{"compound": "GaN(0001):Cl (3 Cl per 4 top Ga)", "system": "etch step *GaCl + *N + HF(g) + H2O(g) → *GaCl-F + *N-H + H2O(g), where F is shared with Ga and Ga (HF splitting its H-F bond over GaCl and N, with H2O as the proton's relay), N site, starting N-Ga bonds (Å): 1.93, 1.94, 1.95, 1.98, cell 1.05 nm²", "method": "rev-vdW-DF2//r2SCAN+rVV10", "remark": "not checked against measurements; a higher saddle may lie on the way; other bonds change too; the polar slab has an unscreened field; the saddle covers only a later part of the step", "E(TS) − E(adsorbed state) [eV]": 1.94, "energy of the TS referenced to the separated reactants [eV]": 0.96, "overall barrier height with desorption, max(E_j − E_i) for state j after state i [eV]": 1.94}
{"compound": "α-cristobalite SiO2(101) with 4.9 Q3 silanols (single Si-OH) per nm²", "system": "reaction O-SiH3* + H2O2 → O-SiH2(OH)* + H2O (oxidant's insertion; following O-H* + SiH3(NiPr2) → O-SiH3* + HNiPr2; the grafted Si is bonded to one O of the surface), slab model with a 1.63 nm² lateral cell", "method": "HSE06-D3(BJ)//r2SCAN+rVV10", "remark": "not checked against measurements", "barrier height referenced to the adsorbed state [eV]": 1.11}
{"compound": "adsorbate-free β-Si3N4(0001)", "system": "etch step SF4(g) → 3 F (each on 1 Si) + SF (on 1 N), with the surface's Si-N parted, and Si-N and Si-N formed (SF4 breaking its S-F bond), simulation box with 1.50 nm² in-plane area", "method": "r2SCAN+rVV10", "remark": "not checked against measurements; no saddle was found; the surface is metastable, as it has a lower form", "kinetic barrier from the starting point of the reaction pathway [eV]": 0.00}
{"compound": "clean MgO(100) surface", "system": "ligand transfer O* + BF3 → O-BF2* + F*, which hands F to a top Mg atom (originally bonded to 5 O), periodic surface cell, 1.41 nm² in area", "method": "r2SCAN+rVV10", "remark": "not checked against measurements; a lower path may exist; the saddle may be that of another motion", "E(TS) − E(adsorbed state) [eV]": 2.30, "energy of the TS referenced to the separated reactants [eV]": -0.01, "backward reaction barrier [eV]": 0.03}
{"compound": "pristine GaAs(110)", "system": "etch step CH3F(g) → CH3 (on 1 As) + F (on 1 Ga) (CH3F breaking its C-F bond), simulation box with 1.35 nm² in-plane area", "method": "RPBE//r2SCAN+rVV10", "remark": "not checked against measurements", "E_act (adsorbed reactants → TS) [eV]": 0.91, "ΔE‡ measured from the separated reactants [eV]": 0.97, "ΔE‡_rev [eV]": 1.84, "effective activation energy E_a,eff (greatest rise from any state to any later state) [eV]": 0.97}
{"compound": "pristine amorphous Al2O3 surface", "system": "ligand transfer O* + Hacnac → O-H* + acnac* (acnac = 4-iminopent-2-en-2-olate), which hands acnac to a top Al atom (originally bonded to 3 O), periodic surface cell, 1.11 nm² in area", "method": "HSE06-D3(BJ)//r2SCAN+rVV10", "remark": "not checked against measurements; one patch of a glass that a learned potential made", "E(TS) − E(adsorbed state) [eV]": 0.19, "energy of the TS referenced to the separated reactants [eV]": -1.97, "backward reaction barrier [eV]": 0.53, "max_(i<j) (E_j − E_i) along the reaction path [eV]": 0.19}
{"compound": "Si(110), with one H on each top Si atom", "system": "etch step (*Si)(*SiH)SiCl2 + HCl(g) → (*Si)SiCl3 + *SiH2 (HCl breaking the Si-Si chain bond; once the site has reacted with 1 HCl), 1.25 nm² cell", "method": "HSE06-D3(BJ)//r2SCAN+rVV10 with a CCSD(T) cluster correction", "remark": "r2SCAN+rVV10 missed its lab check on barriers", "E_act (adsorbed reactants → TS) [eV]": 1.99}
{"compound": "fluorinated m-HfO2(-111) with 18.3 F/nm²", "system": "ligand transfer F* + SnCl2 → Cl* + SnFCl, which hands Cl to a top Hf atom (originally bonded to 5 F and 3 O), periodic surface cell, 1.31 nm² in area", "method": "HSE06-D3(BJ)//r2SCAN+rVV10", "remark": "r2SCAN+rVV10 missed its lab check on barriers; a lower path may exist; the barrier may be largely the molecule's release from another site; the products lie above the transition state; the saddle covers only part of the step; the starting site has a lower form; the surface is metastable, as it has a lower form", "E(TS) − E(adsorbed state) [eV]": 0.91, "energy of the TS referenced to the separated reactants [eV]": -0.37}
{"compound": "one-SH-one-H-per-dimer Ge(100)-(2×1) with all SH on the same side of the row", "system": "etch step (*Ge)2(*GeH)Ge(SH) + HF(g) + H2O(g) → (*Ge)2(*GeH)GeF + H2O(g) + H2S(g) (HF replacing SH, with H2O as the proton's relay), site Ge starting with bonds to S at 2.26 Å and to Ge at 2.45, 2.46, 2.50 Å, 1.28 nm² cell", "method": "ωB97M-V//r2SCAN+rVV10", "remark": "r2SCAN+rVV10 missed its lab check on barriers", "E(TS) − E(adsorbed state) [eV]": 1.35, "energy of the TS referenced to the separated reactants [eV]": 0.29, "reverse activation energy from the adsorbed products [eV]": 0.32, "overall barrier height with desorption, max(E_j − E_i) for state j after state i [eV]": 1.35}
{"compound": "hydrogen-passivated (2×1) reconstruction of the germanium (001) surface, outside the reaction site", "system": "reaction H* + Br* → HBr(g) (recombinative desorption) at the two atoms of one dimer (Ge-H and Sn-Br), slab model with a 2.56 nm² lateral cell", "method": "rev-vdW-DF2//r2SCAN+rVV10", "remark": "r2SCAN+rVV10 missed its lab check on barriers; no saddle was found", "activation energy E_a [eV]": 1.74}
{"compound": "clean InN (11-20)", "system": "reaction Ga(C2H5)3(g) → Ga(C2H5)2* + C2H5* (dissociative adsorption; Ga(C2H5)2 goes to the N atom and C2H5 to the In atom) at two bonded surface atoms (bare In and bare N), slab model with a 1.40 nm² lateral cell", "method": "HSE06-D3(BJ)//r2SCAN+rVV10", "remark": "r2SCAN+rVV10 missed its lab check on barriers", "barrier height referenced to the adsorbed state [eV]": 0.27, "apparent barrier referenced to separated reactants [eV]": -2.26, "backward reaction barrier [eV]": 0.39}
{"compound": "AlN (000-1) surface, 2×2, Al adatoms, otherwise adsorbate-free", "system": "reaction B(C2H5)3(g) → B(C2H5)2* + C2H5* (dissociative adsorption; B(C2H5)2 goes to the N rest atom and C2H5 to the Al adatom) at an adatom and the nearest rest atom (bare Al and bare N), slab model with a 1.00 nm² lateral cell", "method": "RPBE//r2SCAN+rVV10", "remark": "r2SCAN+rVV10 missed its lab check on barriers", "barrier height referenced to the adsorbed state [eV]": 0.40, "apparent barrier referenced to separated reactants [eV]": 0.67, "backward reaction barrier [eV]": 2.17, "ΔE‡_overall, largest rise from any state to a subsequent one [eV]": 0.67}
{"compound": "Ta(110) with 4.9×10¹⁴ Cl/cm² on its terrace", "system": "etch step *TaO + *Cl → TaOCl(g) (the Ta is an adatom, and takes Cl from the terrace), periodic surface cell, 1.23 nm² in area", "method": "r2SCAN+rVV10", "remark": "not checked against measurements; a higher saddle may lie on the way; other bonds change too", "energy barrier [eV]": 0.38, "reverse activation energy from the adsorbed products [eV]": 0.34}
{"compound": "Si0.5Ge0.5(100)-(2×1), with one H on each dimer atom", "system": "etch step (*Ge)2(*SiH)Ge• + IF5(g) → (*Ge)2(*SiH)GeF + IF4(g) (the dangling bond taking F from IF5), 1.22 nm² cell", "method": "HSE06-D3(BJ)//r2SCAN+rVV10", "remark": "this method missed its lab check on barriers; a barrierless path may exist; one random arrangement of the alloy; semilocal DFT tends to lower or remove radicals' barriers", "E_act (adsorbed reactants → TS) [eV]": 0.26, "ΔE‡ measured from the separated reactants [eV]": -0.13}
{"compound": "adsorbate-free amorphous InGaZnO4", "system": "etch step (*Br)(*O)2ZnBr → the surface without it + ZnBr2(g) (ZnBr2 leaving; once the site has reacted with 2 HBr), at the Zn that starts bonded to O at 1.92, O at 2.03, Br at 2.33 and Br at 2.63 Å, whose 1.92 Å bond breaks, whose 2.03 Å bond breaks, 1.16 nm² cell", "method": "rev-vdW-DF2//r2SCAN+rVV10", "remark": "not checked against measurements; a higher saddle may lie on the way; it's only for a move to another site; one patch of a glass that a learned potential made; other bonds change too; the saddle covers only part of the step; the saddle may be that of another motion", "reaction barrier [eV]": 0.79, "reverse activation energy relative to the adsorbed products [eV]": 0.36, "overall barrier height (greatest energy of any state above any preceding one, desorption steps included) [eV]": 1.71}
{"compound": "(2×2) reconstruction of clean InAs(111)B", "system": "reaction AsH2C(CH3)3(g) → AsHC(CH3)3* + H* (dissociative adsorption) at two atoms of one trimer (bare As and bare As), slab model with a 1.92 nm² lateral cell", "method": "HSE06-D3(BJ)//r2SCAN+rVV10", "remark": "r2SCAN+rVV10 missed its lab check on barriers", "barrier height referenced to the adsorbed state [eV]": 1.99, "apparent barrier referenced to separated reactants [eV]": 1.32, "backward reaction barrier [eV]": 1.97, "ΔE‡_overall, largest rise from any state to a subsequent one [eV]": 1.99}
{"compound": "bare cubic TaN(100), distorted", "system": "etch step CH3F(g) → CH3 (on 1 Ta) + F (on 1 Ta) (CH3F breaking its C-F bond), periodic surface cell, 1.54 nm² in area", "method": "rev-vdW-DF2//r2SCAN+rVV10", "remark": "not checked against measurements; its electronic state is in doubt; the ideal slab's distortion is peculiar to this cell", "E(TS) − E(adsorbed state) [eV]": 0.45, "energy of the TS referenced to the separated reactants [eV]": 0.21, "backward reaction barrier [eV]": 3.20, "max_(i<j) (E_j − E_i) along the reaction path [eV]": 0.45}
{"compound": "amorphous Ga2O3", "system": "reaction Ga-O + NH3 → Ga-NH2 + H-O of one molecule with one Ga-O bond, at one 1.84 Å bond picked as typical, with the attacked Ga bonded to 4 O, and the leaving O to 3 Ga at angles of 114° and 114° to the bond", "method": "rev-vdW-DF2 on r2SCAN+rVV10 geometries", "remark": "barely checked against measurements; a learned potential made the glass; other bonds change too; probably about 0.2 eV too low, to judge by coupled cluster on molecules; the search is unsure in glasses with a metal; includes the molecule's move from another atom, where it may react more easily; the attacked bond doesn't fully break", "barrier height from the molecule's lowest-energy configuration adjacent to the bond [eV]": 2.34}
{"compound": "fluorinated anatase TiO2(101) with terminal F at 5.2 per nm² and bridging F at 5.2 per nm²", "system": "etch step *TiF + *O + HF(g) + H2O(g) → *TiF-F + *O-H + H2O(g), where F is shared with Ti (HF splitting its H-F bond over TiF and O, with H2O as the proton's relay), at a site with one Ti that starts bonded to O at 1.86, O at 1.93, O at 1.93, O at 1.96, O at 2.00 and F at 1.98 Å, 1.16 nm² cell", "method": "rev-vdW-DF2//r2SCAN+rVV10", "remark": "not checked against measurements; a barrierless path may exist; a higher saddle may lie on the way; the saddle covers only a later part of the step", "kinetic barrier from the starting point of the reaction pathway [eV]": 0.66, "ΔE‡ measured from the separated reactants [eV]": -0.10, "overall barrier height (greatest energy of any state above any preceding one, desorption steps included) [eV]": 1.36}
{"compound": "otherwise clean InP(110) surface", "system": "reaction Cl* + H* → HCl(g) (recombinative desorption) at two top atoms that face each other across a trough (In-Cl and P-H), slab model with a 1.47 nm² lateral cell", "method": "ωB97M-V//r2SCAN+rVV10", "remark": "r2SCAN+rVV10 missed its lab check on barriers; the saddle may be that of another motion", "activation energy E_a [eV]": 1.02, "reverse activation energy from the adsorbed products [eV]": 0.01, "overall kinetic barrier for reaction and desorption (largest cumulative climb between any state and a later one) [eV]": 1.39}